Relaxed structures from a DFT study of the gas-phase insertion Mo((CH3)3CN)2Cl2 + SiF2 → Mo((CH3)3CN)2(SiClF2)Cl

They can include metastable forms and fragments. Learned potentials proposed many of the starting structures.

A free molecule (8 C, 2 Cl, 2 F, 18 H, 1 Mo, 2 N and 1 Si atoms, singlet), relaxed in ωB97X-D3(BJ):
34
pbc="F F F"
Mo -1.003 -0.446 -1.534
C -2.114 -1.977 1.967
H -2.563 -0.979 2.076
H -2.814 -2.616 1.409
H -1.967 -2.405 2.971
C -0.766 -1.886 1.236
C -0.155 -3.281 1.045
H 0.046 -3.741 2.026
H -0.842 -3.932 0.484
H 0.794 -3.215 0.491
C 0.197 -0.962 1.986
H 0.409 -1.366 2.989
H 1.148 -0.873 1.441
H -0.242 0.039 2.099
N -1.038 -1.364 -0.086
C 1.109 2.346 0.041
H 0.217 2.973 -0.11
H 0.925 1.681 0.896
H 1.958 3.004 0.28
C 1.415 1.535 -1.224
C 1.633 2.465 -2.425
H 0.74 3.086 -2.594
H 1.826 1.88 -3.336
H 2.493 3.129 -2.243
C 2.631 0.622 -1.015
H 2.815 0.013 -1.913
H 2.47 -0.052 -0.162
H 3.527 1.231 -0.817
N 0.278 0.688 -1.518
Cl -1.59 -1.445 -3.517
F -2.067 1.556 1.049
Si -2.491 1.194 -0.45
F -2.567 2.604 -1.197
Cl -4.413 0.497 -0.343

The reactants' complex (8 C, 2 Cl, 2 F, 18 H, 1 Mo, 2 N and 1 Si atoms, singlet), relaxed in ωB97X-D3(BJ):
34
pbc="F F F"
Mo -1.26 -1.142 -0.54
C 0.087 2.49 -0.619
H 0.11 3.59 -0.579
H 0.399 2.171 -1.625
H 0.812 2.104 0.112
C -1.328 1.985 -0.311
C -2.338 2.567 -1.311
H -2.066 2.284 -2.339
H -3.348 2.185 -1.1
H -2.354 3.665 -1.241
C -1.74 2.311 1.132
H -1.024 1.883 1.849
H -1.771 3.403 1.273
H -2.735 1.896 1.35
N -1.368 0.547 -0.442
C 1.322 -0.422 1.956
H 2.288 -0.241 2.452
H 0.626 -0.86 2.688
H 0.912 0.543 1.625
C 1.51 -1.366 0.764
C 2.417 -0.752 -0.31
H 2.009 0.207 -0.66
H 2.496 -1.43 -1.173
H 3.425 -0.581 0.099
C 2.053 -2.726 1.222
H 3.05 -2.605 1.675
H 2.132 -3.411 0.365
H 1.38 -3.178 1.967
N 0.216 -1.61 0.156
Cl -0.791 -1.139 -2.922
Cl -2.915 -1.729 0.957
F -1.766 -3.265 -1.392
Si -0.964 -3.607 -2.854
F 0.521 -3.768 -2.224
